Calculations on the reaction Al(CH3)3* → Al(CH3)2* + CH3* on Al/Ni-terminated NiAl(110) precovered with 3.7 (Cp) per nm² (1.64 nm² surface supercell) with harmonic transition-state theory on rev-vdW-DF2 (remark: this method missed its lab check on clean surfaces' barriers; it may split as it lands; the barrier may be too high, as the path starts above the reactants' lowest state; the saddle has no imaginary mode on a rigid slab; the saddle is mainly another motion than the bond's breaking; may be too fast, as any rise to the separated fragments isn't counted) yield a log10 of the forward rate constant in s⁻¹ (200 °C) of -3.4, a log10 of the forward rate constant in s⁻¹ (300 °C) of -1.0 and a log10 of the forward rate constant in s⁻¹ (400 °C) of 0.6.
Calculations on SiHN(CH$_3$)$_2$(ads) → N(CH$_3$)$_2$(ads) + SiH(ads) on ZrSi$_2$(021) (Si termination, axis order c < a < b) with harmonic transition-state theory on r2SCAN+rVV10//rev-vdW-DF2 (remark: the same calculation in rev-vdW-DF2 missed its lab check on barriers) yield a log10 of the forward rate constant in s⁻¹ (200 °C) of 7.8, a log10 of the forward rate constant in s⁻¹ (300 °C) of 8.5, a log10 of the forward rate constant in s⁻¹ (400 °C) of 9.1 and a log10 of the backward rate constant in s⁻¹ (300 °C, per site at unit coverages) of 1.8.